Calculated properties

Sulfur on the oxygen site neighboring carbon on the oxygen site in monoclinic HfO₂ (charge +1, spin 1/2, on the O site with 3 Hf at a mean 2.08 Å and the O site with 3 Hf at a mean 2.08 Å, about C1 symmetry, nucleus: S with 1 C at 1.72 Å and 4 Hf at 2.42 to 3.06 Å, part of the defect, 1.72 Å from the atom with the most spin) was studied in DD-PBE0 on HSE06 geometries (remark: the isotropic part lacks core polarization), where its isotropic ³³S hyperfine coupling a equals -4.69 MHz and its axial ³³S hyperfine coupling b (A∥ = a + 2b) equals 10.5 MHz.